Simulation summary

gaseous Au(CO), name: carbonylgold / binary-encounter-Bethe (BEB) theory on Hartree-Fock orbitals with an ωB97M-V threshold (remark: not checked against measurements; Hartree-Fock's electronic state may differ from DFT's) / 50 eV total electron ionisation (EI) cross-section 7.76 Å² / 70 eV total electron ionisation (EI) cross-section 8.32 Å² / 100 eV total electron ionisation (EI) cross-section 8.30 Å² / 200 eV total electron ionisation (EI) cross-section 6.94 Å² / 500 eV total electron ionisation (EI) cross-section 4.29 Å² / 1000 eV total electron ionisation (EI) cross-section 2.66 Å²
gaseous WO(NH2)2, name: diamidooxotungsten / binary-encounter-Bethe (BEB) theory on Hartree-Fock orbitals with an ωB97M-V threshold (remark: not checked against measurements; Hartree-Fock's electronic state may differ from DFT's) / 50 eV total electron ionisation (EI) cross-section 10.7 Å² / 70 eV total electron ionisation (EI) cross-section 11.4 Å² / 100 eV total electron ionisation (EI) cross-section 11.2 Å² / 200 eV total electron ionisation (EI) cross-section 9.13 Å² / 500 eV total electron ionisation (EI) cross-section 5.49 Å² / 1000 eV total electron ionisation (EI) cross-section 3.36 Å²
gaseous TiCpMe, name: (cyclopentadienyl)(methyl)titanium / binary-encounter-Bethe (BEB) theory on Hartree-Fock orbitals with an ωB97M-V threshold (remark: not checked against measurements; Hartree-Fock's electronic state may differ from DFT's) / 50 eV total electron ionisation (EI) cross-section 17.1 Å² / 70 eV total electron ionisation (EI) cross-section 18.0 Å² / 100 eV total electron ionisation (EI) cross-section 17.4 Å² / 200 eV total electron ionisation (EI) cross-section 13.8 Å² / 500 eV total electron ionisation (EI) cross-section 8.09 Å² / 1000 eV total electron ionisation (EI) cross-section 4.91 Å²
gaseous SiH2(nPr), name: dihydrido(propyl)silicon / binary-encounter-Bethe (BEB) theory on Hartree-Fock orbitals with an ωB97M-V threshold (remark: not checked against measurements) / 50 eV total electron ionisation (EI) cross-section 11.9 Å² / 70 eV total electron ionisation (EI) cross-section 12.3 Å² / 100 eV total electron ionisation (EI) cross-section 11.8 Å² / 200 eV total electron ionisation (EI) cross-section 9.03 Å² / 500 eV total electron ionisation (EI) cross-section 5.16 Å² / 1000 eV total electron ionisation (EI) cross-section 3.10 Å²
gaseous AlMe(CF3), name: methyl(trifluoromethyl)aluminium / binary-encounter-Bethe (BEB) theory on Hartree-Fock orbitals with an ωB97M-V threshold (remark: not checked against measurements) / 50 eV total electron ionisation (EI) cross-section 8.77 Å² / 70 eV total electron ionisation (EI) cross-section 9.69 Å² / 100 eV total electron ionisation (EI) cross-section 9.82 Å² / 200 eV total electron ionisation (EI) cross-section 8.33 Å² / 500 eV total electron ionisation (EI) cross-section 5.20 Å² / 1000 eV total electron ionisation (EI) cross-section 3.24 Å²
gaseous Cr(CO)5, name: pentacarbonylchromium / binary-encounter-Bethe (BEB) theory on Hartree-Fock orbitals with an ωB97M-V threshold (remark: not checked against measurements; its ionization threshold is unsure; Hartree-Fock's electronic state may differ from DFT's) / 50 eV total electron ionisation (EI) cross-section 13.4 Å² / 70 eV total electron ionisation (EI) cross-section 15.3 Å² / 100 eV total electron ionisation (EI) cross-section 16.0 Å² / 200 eV total electron ionisation (EI) cross-section 14.1 Å² / 500 eV total electron ionisation (EI) cross-section 9.01 Å² / 1000 eV total electron ionisation (EI) cross-section 5.66 Å²
gaseous Rh(CO)4, name: tetracarbonylrhodium / binary-encounter-Bethe (BEB) theory on Hartree-Fock orbitals with an ωB97M-V threshold (remark: not checked against measurements; Hartree-Fock's electronic state may differ from DFT's) / 50 eV total electron ionisation (EI) cross-section 12.7 Å² / 70 eV total electron ionisation (EI) cross-section 14.3 Å² / 100 eV total electron ionisation (EI) cross-section 14.8 Å² / 200 eV total electron ionisation (EI) cross-section 12.8 Å² / 500 eV total electron ionisation (EI) cross-section 8.07 Å² / 1000 eV total electron ionisation (EI) cross-section 5.04 Å²
gaseous Ti(OH)3, name: trihydroxotitanium / binary-encounter-Bethe (BEB) theory on Hartree-Fock orbitals with an ωB97M-V threshold (remark: not checked against measurements; Hartree-Fock's electronic state may differ from DFT's) / 50 eV total electron ionisation (EI) cross-section 7.57 Å² / 70 eV total electron ionisation (EI) cross-section 8.48 Å² / 100 eV total electron ionisation (EI) cross-section 8.72 Å² / 200 eV total electron ionisation (EI) cross-section 7.56 Å² / 500 eV total electron ionisation (EI) cross-section 4.77 Å² / 1000 eV total electron ionisation (EI) cross-section 2.97 Å²
gaseous SnH2(iPr), name: dihydrido(isopropyl)tin / binary-encounter-Bethe (BEB) theory on Hartree-Fock orbitals with an ωB97M-V threshold (remark: not checked against measurements) / 50 eV total electron ionisation (EI) cross-section 12.9 Å² / 70 eV total electron ionisation (EI) cross-section 13.2 Å² / 100 eV total electron ionisation (EI) cross-section 12.5 Å² / 200 eV total electron ionisation (EI) cross-section 9.46 Å² / 500 eV total electron ionisation (EI) cross-section 5.37 Å² / 1000 eV total electron ionisation (EI) cross-section 3.21 Å²
gaseous Zn(Me-amd), name: (N,N'-dimethylacetamidinato)zinc / binary-encounter-Bethe (BEB) theory on Hartree-Fock orbitals with an ωB97M-V threshold (remark: not checked against measurements) / 50 eV total electron ionisation (EI) cross-section 15.8 Å² / 70 eV total electron ionisation (EI) cross-section 16.9 Å² / 100 eV total electron ionisation (EI) cross-section 16.6 Å² / 200 eV total electron ionisation (EI) cross-section 13.6 Å² / 500 eV total electron ionisation (EI) cross-section 8.32 Å² / 1000 eV total electron ionisation (EI) cross-section 5.18 Å²
gaseous IrCp(chd), name: (1,3-cyclohexadiene)(cyclopentadienyl)iridium / binary-encounter-Bethe (BEB) theory on Hartree-Fock orbitals with an ωB97M-V threshold (remark: not checked against measurements; Hartree-Fock's electronic state may differ from DFT's) / 50 eV total electron ionisation (EI) cross-section 29.4 Å² / 70 eV total electron ionisation (EI) cross-section 31.0 Å² / 100 eV total electron ionisation (EI) cross-section 30.1 Å² / 200 eV total electron ionisation (EI) cross-section 23.9 Å² / 500 eV total electron ionisation (EI) cross-section 14.0 Å² / 1000 eV total electron ionisation (EI) cross-section 8.52 Å²
gaseous Zr(MeCp)2(OMe), name: methoxobis(methylcyclopentadienyl)zirconium / binary-encounter-Bethe (BEB) theory on Hartree-Fock orbitals with an ωB97M-V threshold (remark: not checked against measurements; Hartree-Fock's electronic state may differ from DFT's) / 50 eV total electron ionisation (EI) cross-section 34.0 Å² / 70 eV total electron ionisation (EI) cross-section 36.0 Å² / 100 eV total electron ionisation (EI) cross-section 35.0 Å² / 200 eV total electron ionisation (EI) cross-section 27.8 Å² / 500 eV total electron ionisation (EI) cross-section 16.3 Å² / 1000 eV total electron ionisation (EI) cross-section 9.88 Å²
gaseous P(OEt), name: ethoxophosphorus / binary-encounter-Bethe (BEB) theory on Hartree-Fock orbitals with an ωB97M-V threshold (remark: not checked against measurements) / 50 eV total electron ionisation (EI) cross-section 9.44 Å² / 70 eV total electron ionisation (EI) cross-section 10.0 Å² / 100 eV total electron ionisation (EI) cross-section 9.76 Å² / 200 eV total electron ionisation (EI) cross-section 7.75 Å² / 500 eV total electron ionisation (EI) cross-section 4.55 Å² / 1000 eV total electron ionisation (EI) cross-section 2.76 Å²
gaseous Rh(PH3), name: (phosphine)rhodium / binary-encounter-Bethe (BEB) theory on Hartree-Fock orbitals with an ωB97M-V threshold (remark: not checked against measurements; Hartree-Fock's electronic state may differ from DFT's) / 50 eV total electron ionisation (EI) cross-section 11.3 Å² / 70 eV total electron ionisation (EI) cross-section 11.6 Å² / 100 eV total electron ionisation (EI) cross-section 11.2 Å² / 200 eV total electron ionisation (EI) cross-section 8.79 Å² / 500 eV total electron ionisation (EI) cross-section 5.16 Å² / 1000 eV total electron ionisation (EI) cross-section 3.13 Å²
gaseous Ru(acac)2(CO)2, name: bis(acetylacetonato)dicarbonylruthenium / binary-encounter-Bethe (BEB) theory on Hartree-Fock orbitals with an ωB97M-V threshold (remark: not checked against measurements; Hartree-Fock's electronic state may differ from DFT's) / 50 eV total electron ionisation (EI) cross-section 33.1 Å² / 70 eV total electron ionisation (EI) cross-section 36.5 Å² / 100 eV total electron ionisation (EI) cross-section 36.7 Å² / 200 eV total electron ionisation (EI) cross-section 30.6 Å² / 500 eV total electron ionisation (EI) cross-section 18.7 Å² / 1000 eV total electron ionisation (EI) cross-section 11.5 Å²
gaseous SiH2(OtBu), name: (tert-butoxo)dihydridosilicon / binary-encounter-Bethe (BEB) theory on Hartree-Fock orbitals with an ωB97M-V threshold (remark: not checked against measurements) / 50 eV total electron ionisation (EI) cross-section 14.5 Å² / 70 eV total electron ionisation (EI) cross-section 15.4 Å² / 100 eV total electron ionisation (EI) cross-section 15.1 Å² / 200 eV total electron ionisation (EI) cross-section 12.0 Å² / 500 eV total electron ionisation (EI) cross-section 7.02 Å² / 1000 eV total electron ionisation (EI) cross-section 4.25 Å²
gaseous Ir(C5Me5)(C2H4), name: (ethylene)(pentamethylcyclopentadienyl)iridium / binary-encounter-Bethe (BEB) theory on Hartree-Fock orbitals with an ωB97M-V threshold (remark: not checked against measurements; Hartree-Fock's electronic state may differ from DFT's) / 50 eV total electron ionisation (EI) cross-section 33.7 Å² / 70 eV total electron ionisation (EI) cross-section 35.5 Å² / 100 eV total electron ionisation (EI) cross-section 34.5 Å² / 200 eV total electron ionisation (EI) cross-section 27.4 Å² / 500 eV total electron ionisation (EI) cross-section 16.0 Å² / 1000 eV total electron ionisation (EI) cross-section 9.72 Å²
gaseous Rh(MeCp)(C2H4), name: (ethylene)(methylcyclopentadienyl)rhodium / binary-encounter-Bethe (BEB) theory on Hartree-Fock orbitals with an ωB97M-V threshold (remark: not checked against measurements; Hartree-Fock's electronic state may differ from DFT's) / 50 eV total electron ionisation (EI) cross-section 23.2 Å² / 70 eV total electron ionisation (EI) cross-section 24.5 Å² / 100 eV total electron ionisation (EI) cross-section 23.9 Å² / 200 eV total electron ionisation (EI) cross-section 19.1 Å² / 500 eV total electron ionisation (EI) cross-section 11.3 Å² / 1000 eV total electron ionisation (EI) cross-section 6.89 Å²
gaseous SiCpH2, name: (cyclopentadienyl)dihydridosilicon / binary-encounter-Bethe (BEB) theory on Hartree-Fock orbitals with an ωB97M-V threshold (remark: not checked against measurements) / 50 eV total electron ionisation (EI) cross-section 14.5 Å² / 70 eV total electron ionisation (EI) cross-section 15.0 Å² / 100 eV total electron ionisation (EI) cross-section 14.4 Å² / 200 eV total electron ionisation (EI) cross-section 11.1 Å² / 500 eV total electron ionisation (EI) cross-section 6.39 Å² / 1000 eV total electron ionisation (EI) cross-section 3.84 Å²
gaseous Mg(EtCp)2, name: bis(ethylcyclopentadienyl)magnesium / binary-encounter-Bethe (BEB) theory on Hartree-Fock orbitals with an ωB97M-V threshold (remark: not checked against measurements) / 50 eV total electron ionisation (EI) cross-section 32.6 Å² / 70 eV total electron ionisation (EI) cross-section 34.3 Å² / 100 eV total electron ionisation (EI) cross-section 33.2 Å² / 200 eV total electron ionisation (EI) cross-section 26.0 Å² / 500 eV total electron ionisation (EI) cross-section 15.1 Å² / 1000 eV total electron ionisation (EI) cross-section 9.15 Å²
gaseous As(SH)2, name: bis(sulfanyl)arsenic / binary-encounter-Bethe (BEB) theory on Hartree-Fock orbitals with an ωB97M-V threshold (remark: not checked against measurements) / 50 eV total electron ionisation (EI) cross-section 11.9 Å² / 70 eV total electron ionisation (EI) cross-section 11.9 Å² / 100 eV total electron ionisation (EI) cross-section 11.0 Å² / 200 eV total electron ionisation (EI) cross-section 8.10 Å² / 500 eV total electron ionisation (EI) cross-section 4.48 Å² / 1000 eV total electron ionisation (EI) cross-section 2.65 Å²
gaseous Hf(NMe2)2(OEt), name: bis(dimethylamido)(ethoxo)hafnium / binary-encounter-Bethe (BEB) theory on Hartree-Fock orbitals with an ωB97M-V threshold (remark: not checked against measurements; Hartree-Fock's electronic state may differ from DFT's) / 50 eV total electron ionisation (EI) cross-section 25.4 Å² / 70 eV total electron ionisation (EI) cross-section 27.0 Å² / 100 eV total electron ionisation (EI) cross-section 26.4 Å² / 200 eV total electron ionisation (EI) cross-section 21.1 Å² / 500 eV total electron ionisation (EI) cross-section 12.4 Å² / 1000 eV total electron ionisation (EI) cross-section 7.56 Å²
gaseous Mo(OH), name: hydroxomolybdenum / binary-encounter-Bethe (BEB) theory on Hartree-Fock orbitals with an ωB97M-V threshold (remark: not checked against measurements; Hartree-Fock's electronic state may differ from DFT's) / 50 eV total electron ionisation (EI) cross-section 7.15 Å² / 70 eV total electron ionisation (EI) cross-section 7.44 Å² / 100 eV total electron ionisation (EI) cross-section 7.24 Å² / 200 eV total electron ionisation (EI) cross-section 5.85 Å² / 500 eV total electron ionisation (EI) cross-section 3.52 Å² / 1000 eV total electron ionisation (EI) cross-section 2.15 Å²
gaseous Si(OH)2(OMe), name: dihydroxo(methoxo)silicon / binary-encounter-Bethe (BEB) theory on Hartree-Fock orbitals with an ωB97M-V threshold (remark: not checked against measurements) / 50 eV total electron ionisation (EI) cross-section 9.11 Å² / 70 eV total electron ionisation (EI) cross-section 10.1 Å² / 100 eV total electron ionisation (EI) cross-section 10.2 Å² / 200 eV total electron ionisation (EI) cross-section 8.51 Å² / 500 eV total electron ionisation (EI) cross-section 5.20 Å² / 1000 eV total electron ionisation (EI) cross-section 3.21 Å²